DFT results

Fe8Hf3Si (space group R3m) by r²SCAN -> volume 14 A^3/atom
ordered AuIn0.5Al1.5 (space group P-4m2) by r²SCAN -> width of the photon-energy range with hyperbolic dispersion 0.00 eV, average imaginary part of the interband relative permittivity (800–2500 nm) 11
YBO3 (space group Cmcm) by r²SCAN -> elastic stiffness constant C44 126 GPa, elastic stiffness constant C55 122 GPa, elastic stiffness constant C66 82.3 GPa
Cl3InMg (space group Pnma) by r²SCAN+rVV10 shifted to the HSE06 gap -> index of refraction for a-polarized light (589 nm) 2.11, refractive index n_b at 589 nm 2.30, refractive index along the c axis at 589 nm 2.05
Cr2O5P (space group C2/c) by r²SCAN+U -> electron effective mass along [010] 1.9 mₑ, m_e* at 10° from a 1.9 mₑ, electron effective mass in a direction tilted 10 degrees from the perpendicular to the ab plane 15 mₑ
Al6Ca2La (space group P6/mmm) by r²SCAN -> shortest Al–Al bond length 2.64 Å, distance between the nearest calcium and aluminum atoms 3.27 Å, distance between the nearest lanthanum and aluminum atoms 3.29 Å
Pd15Cu4Au (space group P4/mmm) by r²SCAN -> distance between the nearest palladium and copper atoms 2.70 Å, shortest Pd–Pd bond length 2.70 Å, distance between the nearest palladium and gold atoms 2.74 Å
CaNaO4V (space group Cmcm) by r²SCAN -> effective mass of electrons along the crystallographic c axis 3.6 mₑ, conduction-band effective mass along a 4.7 mₑ, electron effective mass along [010] 4.7 mₑ